{"compound": "HfWRuC", "space_group": "P-6m2", "system": "neutral C interstitial, 32-atom cell, from the pure elements", "method": "PET-MAD-S 1.6 (machine-learned potential)", "E_f [eV]": -0.15}
{"compound": "trigonal Sn3HfS6Se2", "space_group": "P3m1", "system": "neutral Sn interstitial, 36-atom cell, from the pure elements", "method": "HSE06+D3(BJ)", "remark": "doubtful: it includes the strain energy of another functional's geometry", "E_f [eV]": 0.57}
{"compound": "tetragonal NiIr2ScB", "space_group": "P4/mmm", "system": "neutral B on the Ni site, 30-atom cell, from the pure elements", "method": "DFT (PBEsol)", "E_f [eV]": 0.22}
{"compound": "hexagonal Zn2CdS2Se", "space_group": "P63mc", "system": "neutral S vacancy defect (next to 4 Zn), 48-atom cell, from the pure elements", "method": "BLYP", "remark": "doubtful: it includes the strain energy of another functional's geometry", "E_f [eV]": 3.19}
{"compound": "filled skutterudite Fe4ThP12", "system": "neutral Li interstitial, 34-atom cell, from the pure elements", "method": "SevenNet-l3i5 (machine-learned potential)", "E_f [eV]": 0.67}
{"compound": "SnGe2C", "space_group": "P-6m2", "system": "neutral C interstitial, 32-atom cell, from the pure elements", "method": "DFT-LDA", "remark": "doubtful: it includes the strain energy of another functional's geometry", "E_f [eV]": 3.21}
{"compound": "ZrBi", "space_group": "P213", "system": "neutral N interstitial, 32-atom cell, Zr-rich", "method": "BEEF-vdW", "remark": "doubtful: it includes the strain energy of another functional's geometry", "E_f [eV]": -0.56}
{"compound": "Ga8Te3Se5", "space_group": "Cm", "system": "neutral Cu interstitial, 32-atom cell, from the pure elements", "method": "TM", "remark": "doubtful: it includes the strain energy of another functional's geometry", "E_f [eV]": 1.86}
{"compound": "hexagonal Au2ScMg", "space_group": "P63/mmc", "system": "neutral Au vacancy defect, 32-atom cell, from the pure elements", "method": "DFT (r2SCAN)", "E_f [eV]": 1.64}
{"compound": "triclinic GaIn6P4As3", "space_group": "P1", "system": "neutral In on the P site (site 3 of 4), 28-atom cell, from the pure elements", "method": "r²SCAN+D3(BJ)-ATM", "remark": "doubtful: it includes the strain energy of another functional's geometry", "E_f [eV]": 2.43}
{"compound": "tetragonal AgIrBa2N", "space_group": "P4/mmm", "system": "neutral N vacancy defect, 30-atom cell, from the pure elements", "method": "r²SCAN+SOC", "remark": "doubtful: it includes the strain energy of another functional's geometry", "E_f [eV]": 3.91}
{"compound": "2H-niobium ditelluride", "system": "neutral Nb vacancy defect, 24-atom cell, Te-rich", "method": "mBEEF", "remark": "doubtful: it includes the strain energy of another functional's geometry", "E_f [eV]": 1.23}
{"compound": "tetragonal CuRh2Mo", "space_group": "I4/mmm", "system": "neutral Cu on the Rh site, 32-atom cell, from the pure elements", "method": "DFT (PBEsol)", "E_f [eV]": 0.67}
{"compound": "Cd3ZnSSe3", "space_group": "Pm", "system": "neutral Se vacancy (site 3 of 3), 32-atom cell, from the pure elements", "method": "PET-OMAD-S (machine-learned potential)", "E_f [eV]": 2.09}
{"compound": "Sr2Pd3AsP2", "space_group": "Immm", "system": "neutral Sr-on-Pd antisite (site 1 of 4), 32-atom cell, from the pure elements", "method": "rev-vdW-DF2", "remark": "doubtful: it includes the strain energy of another functional's geometry", "E_f [eV]": 0.92}
{"compound": "tetragonal Sn5La8Te", "space_group": "I-4", "system": "neutral La vacancy defect (site 1 of 2), 28-atom cell, from the pure elements", "method": "r²SCAN+SOC", "remark": "doubtful: it includes the strain energy of another functional's geometry", "E_f [eV]": 2.13}